YAl3N4 in Cm, Ga on Al's site, an ordered alloy, on the 2a site with 4 N neighbours at a mean 1.96 Å; DD-RSH-CAM (remark: this charge state isn't settled); nearest-neighbor Ga-N distance (charge state +1) 1.96 angstrom; Δr(Ga) from the lattice site, q = +1 0.13 angstrom; nearest-neighbor Ga-N distance (charge state 0) 1.97 angstrom; Δr(Ga) from the lattice site, q = 0 0.01 angstrom